DFT results

## gas-phase reaction BMe2(OAc) → BMe2 + OAc
PBE0-D3(BJ) results
remark: not checked against measurements
reaction enthalpy for bond cleavage at 298 K: 535.7 kJ/mol
reaction entropy at a temperature of 298 K and a pressure of 1 bar: 209 J/(mol K)

## the gas-phase reaction GeCl(NH2)3 → Ge(NH2)3 + Cl
r2SCAN-D4//PBE0-D3(BJ) results
reaction enthalpy for bond cleavage at 298 K: 403.1 kJ/mol